Simulation summary

1. ikunolite (Bi4S3): r2SCAN+rVV10 modulus of rigidity 16 GPa, tensile modulus 43 GPa